We ran DFT-HSE06 on near-interface O interstitial in HfO2/Si(001) (0.5 Å into the amorphous HfO2 from interface 1, the upper (001) face of Si against HfO2, bonded to 1 Hf + 2 Si at charge 0, bonded to 1 Hf + 1 Si at charge -2) (remark: one site in one model; one charge is only metastable; includes a wider rearrangement of the stack; its rebonding leaves an atom further out short of a bond; not converged with the cell's size; this method missed its lab check) and found that its thermodynamic charge-state transition energy (-1/-2) from the top of the silicon valence band is -0.55 eV, its (-1/-2) charge transition level below the CBM of Si is 1.68 eV, its Et − Ev (-1/-2), a-HfO2 is 1.63 eV and its trap level (-1/-2) below EC of a-HfO2 is 3.92 eV.
We ran LDA + Landauer transport on the Mn-substituted Σ5 (210)[001] STGB (Al site) of CsCl-type NiAl (5.45 at/nm² of solute) (remark: the same calculation in r2SCAN missed its lab check on pure metals' clean boundaries; what a magnetic solute adds depends strongly on the functional; may not be converged) and found that its change in specific resistance relative to the clean grain boundary is 0.255 fΩ m², its specific resistance is 1.03 fΩ m², its 1 − T̄ (T̄ = mean electron transmission probability) is 51.3 % and its Landauer conductance per unit cross-sectional area is 0.4986 ×10¹⁵ S/m².
We ran transition-state theory on HSE06-D3(BJ)//r²SCAN+rVV10 on the reaction PH3(g) → PH2* + H* (dissociative adsorption; PH2 goes to the Al atom and H to the N atom) at two bonded surface atoms (bare Al and bare N) on clean AlN(10-10) (1.23 nm² cell) (remark: r2SCAN+rVV10 missed its lab check on barriers) and found that its decadic logarithm of the rate of passage over the barrier (s⁻¹ per empty site) starting from gas at 1 Torr and 1100 °C is 4.2, its decadic logarithm of the rate of passage over the barrier (s⁻¹ per empty site) starting from gas at 1 Torr and 1350 °C is 4.1, its decadic logarithm of the rate of passage over the barrier (s⁻¹ per empty site) starting from gas at 1 Torr and 1600 °C is 4.0, its log_10 k(1100 °C) for barrier crossing by the adsorbed reactant (k in s⁻¹) is 10.1, its log_10 k(1350 °C) for barrier crossing by the adsorbed reactant (k in s⁻¹) is 10.6 and its log_10 k(1600 °C) for barrier crossing by the adsorbed reactant (k in s⁻¹) is 11.0.
When a regular O atom near the interface of Al2O3 on cation-terminated In0.5Ga0.5As(001) (0.5 Å into the amorphous Al2O3 from interface 1, the upper cation-terminated (001) face of In0.5Ga0.5As against Al2O3, total charge +1, reaction: H in a bond of the channel → H on the interface's O) is calculated with r²SCAN + transition-state theory with a kT/h prefactor (remark: one path at one site in one model; the bonds that change differ from those named; the products have a lower arrangement; not checked against measurements), the log10(k_rev/s⁻¹) with zero-point energy correction at 125 °C is 10.0 and the log10(k_rev/s⁻¹) with zero-point energy correction at 400 °C is 11.4.
We ran PBEsol ΔSCF on r²SCAN+rVV10 geometries on a Cl atom (bonded to 3 Ir of the surface; one of 2 alike) of the adsorbed product of the step WCl4* → WCl3* + Cl* (earlier: WCl5 dissociates at its bond to Cl) on Ir(111) (clean surface) (θ = 0.98 nm⁻²) (remark: its lab check passed, but had no case like this; the product may have lower forms) and found that its Cl 2p3/2 binding energy (referenced to the Fermi level, calibrated to one measured line) is 198.74 eV.
We ran r²SCAN+rVV10 on a lone Sn adatom on an octahedrally coordinated (1T) ZrS2 monolayer (remark: may depend on the cell and k-mesh) and found that its shortest distance to an S atom at the transition state of the lowest-barrier hop is 2.52 Å, its height h at the TS of the most favorable hop, above the top atom of the clean surface is 1.64 Å, its Bader charge at the transition state of the lowest-barrier hop is 1.10 e and its absolute Hirshfeld spin moment of the adatom at the saddle point of the easiest hop is 0.00 μB.
We ran HSE06 on r²SCAN geometries on an O atom (bonded to 1 In and 2 Ga; 3.80 Å from the defect) at an O vacancy (charge 0; the missing O was bonded to 1 In and 2 Ga; nearest metals Ga at 1.5 Å, In at 1.5 Å, Ga at 2.5 Å, Ga at 3.3 Å and In at 3.4 Å) in amorphous In-Ga oxide (In:Ga = 1:2) (remark: such values missed their lab check; a learned potential made the glass) and found that its ¹⁷O C_Q is 6.56 MHz.
When dissolved Be in MoC [P-6m2] (rich limits set by the pure elements or spontaneous vacancies, ignoring other compounds) is calculated with PBEsol on r²SCAN geometries (remark: the same calculation in r2SCAN missed its lab check), the activation energy for Mo-vacancy-mediated diffusion at equilibrium under Mo-rich conditions, referenced to the most stable site is 12.34 eV, the Q (V_C mechanism, equilibrium, Mo-rich, from the most stable site) is 5.87 eV, the Q (V_Mo mechanism, equilibrium, C-rich, from the most stable site) is 11.44 eV and the activation energy for C-vacancy-mediated diffusion at equilibrium under C-rich conditions, referenced to the most stable site is 6.77 eV.
We ran DFT-r2SCAN on Sb-doped InP (F-43m, 6.1×10²⁰ cm⁻³, 3.12% of P sites substituted) (periodic dopant array, charge state q = 0, cell fixed to the undoped r2SCAN+rVV10 lattice, no SOC) (remark: not checked against measurements) and found that its Ω_cell × rms electron–dopant matrix element Mkk′ for k and k′ 0.93 Å⁻¹ apart at 0.90 eV from the band edge is 61 eV Å³.
We ran ωB97M-V/C-PCM//B3LYP-D4 on Ge silicate Ge-O scission by HF with H3O⁺ (aqueous, cluster model GeF3-OSi(OH)3) (3 additional explicit water molecules, 1 M preassociated etchant, associative pathway) (remark: this method missed its lab check) and found that its ΔG‡(25 °C, largest rise from reactants or any earlier minimum) is 42.8 kJ/mol and its log10 of the per-bond transition state theory rate in s⁻¹ at 25 °C with 1 M preformed etchant complex is 5.3.
We ran DFT-r2SCAN on an In atom (bonded to 4 O; to 5 O without the defect; 3.11 Å from the defect) at interstitial H (charge -1; as a hydroxyl; nearest metals Ga at 2.4 Å, Ga at 2.5 Å, In at 3.1 Å, Ga at 3.3 Å and Ga at 3.3 Å) in In-Ga-Zn oxide (amorphous, 1:2:1 metal atomic ratio) (remark: not checked against measurements; a learned potential made the glass; metals trap two of the electrons, and in HSE06 such forms are almost never as stable as charge +1; includes a lasting rearrangement of the glass; without the cell's charged background, about 0.2 eV higher per unit of positive charge; with the core hole its sign may differ) and found that its initial-state ΔBE(In 1s) vs. the In mean in the defect-free film is 0.30 eV and its change in the atom's initial-state In 1s binding energy on introducing the defect is -0.10 eV.
When diffusion of silver atoms through the body-centred cubic molybdenum lattice is calculated with DFT-r2SCAN (remark: this method missed its lab check), the relative stability of substitutional Ag (energy above the lowest-energy Ag state there) is 0.00 eV and the relative energy of the substitutional Ag–vacancy pair on Mo sites, referenced to the most stable Ag state there is 2.56 eV.